Computed values

With DFT-r2SCAN, we obtain for a neutral missing Mg atom in rhombohedral MgGaInO$_4$ (R3m) (28-atom supercell, referenced to the pure elements) a formation energy E$_f$ of 9.7 eV.

With DFT-PBEsol, we obtain for a neutral Al vacancy (next to 1 As and 3 P) in Al2PAs (R3m) (under -1% of biaxial strain in the (0001) plane ({111} on the underlying cubic axes), 28-atom cell, from the pure elements) a formation energy E$_f$ of 4.9 eV.

With PBE+D3(BJ), we obtain for neutral Li at an interstitial site in cubic Ga$_3$InSb$_4$ (P-43m) (32-atom supercell, referenced to the pure elements) (remark: doubtful: it includes the strain energy of another functional's geometry) a formation energy E$_f$ of -0.7 eV.

Calculations on neutral B at an interstitial site in hcp iridium (36-atom supercell, referenced to the pure elements) with PET-OMat-S (machine-learned potential) yield a formation energy E$_f$ of 1.2 eV.

With PET-OMat-S (machine-learned potential), we obtain for a neutral missing Zn atom in rhombohedral ZnCdLi$_2$P$_2$ (R3m) (24-atom supercell, referenced to the pure elements) a formation energy E$_f$ of 2.4 eV.

Calculations on neutral antisite Si on the Ge sublattice in tetragonal Si$_2$CGe (P-4m2) (biaxially strained by -1% in the (001) plane (ordered-cell indices), supercell of 32 atoms, chemical potentials of the pure elements) with r2SCAN+rVV10 (remark: doubtful: it includes the strain energy of another functional's geometry) yield a formation energy E$_f$ of -0.2 eV.

Calculations on a neutral Mg vacancy in beta-MgCl2 (P-3m1) (under +1% of biaxial strain in the (0001) plane, 72-atom cell, Mg-rich) with SevenNet-0+D3(BJ) (machine-learned potential) yield a formation energy E$_f$ of 5.8 eV.

With DFT-PBEsol, we obtain for a neutral Al vacancy (next to 6 Al and 6 Co) in Co2Al5 (P63/mmc) (28-atom cell, Al-rich) a formation energy E$_f$ of 2.4 eV.

With PBE+D3(BJ), we obtain for a neutral missing Se atom in trigonal Nb$_2$S$_3$Se (P3m1) (24-atom supercell, referenced to the pure elements) a formation energy E$_f$ of 2.2 eV.

With PET-OMat-S+D3(BJ) (machine-learned potential), we obtain for a neutral missing N atom (site 2 of 8) in monoclinic GeSi$_2$N$_4$ (Pm) (28-atom supercell, referenced to the pure elements) a formation energy E$_f$ of 4.8 eV.

Calculations on a neutral missing Se atom in tetragonal Bi$_2$O$_2$Se (bismuth oxyselenide) (I4/mmm) (25-atom supercell, referenced to the pure elements) with DFT (LDA) (remark: doubtful: it includes the strain energy of another functional's geometry) yield a formation energy E$_f$ of 2.9 eV.

Calculations on a neutral native O interstitial in α-cristobalite silicon(IV) oxide (O-rich limit, 24-atom supercell) with DFT (LDA) yield a formation energy E$_f$ of 1.7 eV.

With DFT-PBEsol, we obtain for neutral antisite Cu on the Mo sublattice (next to 8 Al and 2 Cu) in tetragonal Al$_8$NiCuMo$_2$ (P4/mmm) (24-atom supercell, referenced to the pure elements) a formation energy E$_f$ of 1.9 eV.

With SevenNet-l3i5 (machine-learned potential), we obtain for a neutral missing Ca atom in tetragonal Sc$_2$CaCO$_2$ (I4/mmm) (30-atom supercell, referenced to the pure elements) a formation energy E$_f$ of 2.8 eV.

With WC, we obtain for neutral antisite Ge on the Si sublattice (site 3 of 3) in monoclinic SiGe (C2/m) (Ge-rich limit, 36-atom supercell) (remark: doubtful: it includes the strain energy of another functional's geometry) a formation energy E$_f$ of 0.1 eV.

With r2SCAN+D3(BJ), we obtain for neutral antisite Se on the Sn sublattice in trigonal SnTiS$_3$Se (P3m1) (24-atom supercell, referenced to the pure elements) a formation energy E$_f$ of 2.0 eV.

Calculations on a neutral missing Ba atom (site 2 of 2) in trigonal Sn$_2$ZrBa$_3$O$_9$ (P-3m1) (45-atom supercell, referenced to the pure elements) with PET-OMat-S+D3(BJ) (machine-learned potential) yield a formation energy E$_f$ of 9.0 eV.

With DFT (LDA), we obtain for a neutral O vacancy in CdO (F-43m) (32-atom cell, O-rich) (remark: doubtful: it includes the strain energy of another functional's geometry) a formation energy E$_f$ of 2.8 eV.

Calculations on a neutral lithium interstitial (Li_{i}) in In2AlGaS6 (R3) (30-atom supercell, referenced to the pure elements) with DFT-PBEsol (remark: doubtful) yield a formation energy E$_f$ of -0.9 eV.

Calculations on a neutral W-on-Nb antisite in NbWTe4 (P-6m2) (24-atom cell, from the pure elements) with rev-vdW-DF2 yield a formation energy E$_f$ of 1.0 eV.

With SevenNet-0 (machine-learned potential), we obtain for neutral F at an interstitial site in trigonal AlGa$_5$As$_6$ (P3m1) (36-atom supercell, referenced to the pure elements) a formation energy E$_f$ of -2.1 eV.

Calculations on a neutral missing Pt atom in trigonal PtSTe (P3m1) (27-atom supercell, referenced to the pure elements) with PBE+D3(BJ) yield a formation energy E$_f$ of 1.9 eV.

With DFT-PBEsol, we obtain for neutral H at an interstitial site in monoclinic NiMg$_3$F$_8$ (P2/m) (24-atom supercell, referenced to the pure elements) a formation energy E$_f$ of 1.7 eV.

Calculations on a neutral Ni vacancy (site 1 of 6) in Pt2Ni6GeSi3 (Pm) (24-atom cell, from the pure elements) with DFT-PBEsol yield a formation energy E$_f$ of 1.0 eV.

Calculations on a neutral Zr-on-Y antisite (site 1 of 3) in YHfZr2 (P3m1) (48-atom cell, from the pure elements) with DFT-PBE yield a formation energy E$_f$ of -0.2 eV.

Calculations on a neutral missing Pb atom (site 3 of 3) in monoclinic SnTi$_2$Pb$_3$O$_9$ (Pm) (30-atom supercell, referenced to the pure elements) with PET-OMat-S (machine-learned potential) yield a formation energy E$_f$ of 3.8 eV.

Calculations on a neutral Rh vacancy in Rh (elemental rhodium) (27-atom supercell, referenced to the pure elements) with GFN1-xTB (tight binding) yield a formation energy E$_f$ of 0.8 eV. Experimentally, Rh (Fm-3m) has a vacancy formation energy of 1.71 eV.

With DFT-PBEsol, we obtain for neutral antisite Nb on the Cu sublattice in cubic Cu$_2$Nb (Fd-3m) (Cu-rich limit, 24-atom supercell) a formation energy E$_f$ of -0.7 eV.

With PBEsol+D3(BJ), we obtain for a neutral native O interstitial in rutile tin(IV) oxide (P4$_2$/mnm) (Sn-rich limit, 24-atom supercell) (remark: doubtful: it includes the strain energy of another functional's geometry) a formation energy E$_f$ of 4.6 eV.

Calculations on a neutral Ga vacancy (next to 2 As and 2 Sb) in InGa3Sb3As (Amm2) (32-atom cell, from the pure elements) with DFT (LDA) (remark: doubtful: it includes the strain energy of another functional's geometry) yield a formation energy E$_f$ of 2.2 eV.

Calculations on a neutral missing Sn atom in orthorhombic SnSi$_7$ (Pmm2) (Si-rich limit, 32-atom supercell) with DFT-PBEsol (remark: doubtful: it includes the strain energy of another functional's geometry) yield a formation energy E$_f$ of 3.3 eV.

Calculations on a neutral missing Ni atom in cubic NiCuPt (F-43m) (24-atom supercell, referenced to the pure elements) with DFT-PBEsol yield a formation energy E$_f$ of 0.8 eV.